Computed values

Crystal, Symmetry, System, Functional, Result
wurtzite-kesterite Ag2ZnSiS4, -, under 6 GPa, HSE, volume 19.5 Å³ per atom
CaZn2O3, Immm, -, r²SCAN, energy of formation -2.05 eV per atom
Co7Pd, "P-6m2, #187", -, DFT-LDA, net moment 1.44 μB per atom
C10H15N3O8, "P1, #1", -, rVV10, energy of formation -0.60 eV per atom